formula	case	functional	remark	result
GaAs (gallium arsenide)	Sn_Ga-V_Ga associate, most favourable atomic arrangement for each defect charge	DD-r²SCAN	-	transition level ε(1-/2-) measured from the VBM 0.51 eV; pressure coefficient of ε(-1/-2) − E_V -5 meV/GPa; pressure coefficient of E_C − ε(-1/-2) 119 meV/GPa
hydroxylated monoclinic HfO₂ (1̄11) with terminal and bridging OH densities of 2.3 and 2.3 nm⁻² respectively	reaction O-BCl2* + H2O → O-BCl(OH)* + HCl (co-reactant's ligand exchange; following O-H* + BCl3 → O-BCl2* + HCl; the grafted B is bonded to two O of the surface), simulation cell of area 1.31 nm²	transition-state theory on HSE06-D3(BJ)//r²SCAN+rVV10	r2SCAN+rVV10 missed its lab check on barriers; the barrier may be largely the molecule's release from another site; the reference surface relaxed to a lower form	lg(r/s⁻¹) per vacant site for reaction from the gas phase at 300 °C and 1 Torr -1.0; lg(r/s⁻¹) per vacant site for reaction from the gas phase at 400 °C and 1 Torr -0.4; base-10 log of the elementary-step rate constant, in s⁻¹, from the adsorbed initial state at 100 °C -7.6; base-10 log of the elementary-step rate constant, in s⁻¹, from the adsorbed initial state at 200 °C -3.1; base-10 log of the elementary-step rate constant, in s⁻¹, from the adsorbed initial state at 300 °C -0.1; base-10 log of the elementary-step rate constant, in s⁻¹, from the adsorbed initial state at 400 °C 2.0
hydrogenated amorphous silicon carbide (SiC:H) with 42% H (modelled as Si40C44H60)	reaction Si-H + CH3OH → Si-OCH3 + H2 of one molecule with one Si-H bond, at one 1.48 Å bond picked as typical, with the attacked Si bonded to 1 H and 3 C, and the leaving H to 1 Si	r²SCAN+rVV10	this method missed its lab check on reaction energies; the glass is a bond-switching model	reaction Gibbs energy including by-product desorption to the gas phase at 25 °C and 1 bar of each gas 0.16 eV; reaction Gibbs energy including by-product desorption to the gas phase at 400 °C and 1 bar of each gas 0.43 eV; reaction Gibbs energy including by-product desorption to the gas phase at 900 °C and 1 bar of each gas 0.74 eV
a-In-Ga-O (cation ratio In:Ga = 1:2)	In atom (bonded to 6 O; 3.28 Å from the defect) at an O vacancy holding two H (charge +2; as one H on metal and a hydroxyl; the missing O was bonded to 3 Ga; nearest metals Ga at 2.0 Å, Ga at 2.1 Å, Ga at 2.3 Å, Ga at 2.8 Å and Ga at 3.1 Å)	HSE06 on r²SCAN geometries	such values missed their lab check, which had only other elements; a learned potential made the glass	quadrupole coupling constant C_Q of ¹¹⁵In 268 MHz
V_C near the polar-face nitrided SiO₂–4H-SiC interface	6.4 Å into the 4H-SiC from interface 1, the Si face, (0001), of 4H-SiC against nitrided SiO2, at a site bonded to 4 Si, Fermi level at the VBM of 4H-SiC, against graphite	HISS	one site in one model; not checked against measurements	formation energy, charge state +2 1.37 eV; formation energy, charge state +1 3.15 eV; formation energy, charge state 0 5.01 eV; formation energy, charge state -1 8.15 eV; formation energy, charge state -2 11.44 eV
monoclinic ZrO₂	N_O-Ti_Zr associate, most favourable atomic arrangement for each defect charge	HSE	not checked against measurements	algebraically smallest eigenvalue of P_ij, the elastic dipole tensor, in the +3 charge state with E_F at the valence-band edge (positive if the crystal expands) -6.9 eV; middle eigenvalue of the elastic dipole tensor, charge state +3, E_F at the valence band maximum (positive for lattice expansion) 1.2 eV; largest principal value of the elastic dipole tensor in charge state +3 with the Fermi level at the VBM (positive for lattice expansion) 8.3 eV
a-In-Zn-O (cation ratio In:Zn = 2:1)	10 O atoms (those within 4 Å of the defect) at an O vacancy (charge +2; the missing O was bonded to 3 In and 1 Zn; nearest metals In at 2.3 Å, In at 2.3 Å, In at 2.6 Å, Zn at 2.7 Å and In at 3.3 Å)	r²SCAN	not checked against measurements; a learned potential made the glass; includes a lasting rearrangement of the glass; without the cell's charged background, about 0.2 eV higher per unit of positive charge	mean initial-state ΔE_B(O 1s) relative to the same atoms with no defect 0.19 eV
Ge	Si_Ge-Fᵢ associate, most favourable atomic arrangement for each defect charge	DD-r²SCAN	-	algebraically smallest eigenvalue of P_ij, the elastic dipole tensor, in the +1 charge state with E_F at the valence-band edge (positive if the crystal expands) 3.0 eV; middle eigenvalue of the elastic dipole tensor, charge state +1, E_F at the valence band maximum (positive for lattice expansion) 3.0 eV; largest principal value of the elastic dipole tensor in charge state +1 with the Fermi level at the VBM (positive for lattice expansion) 15.0 eV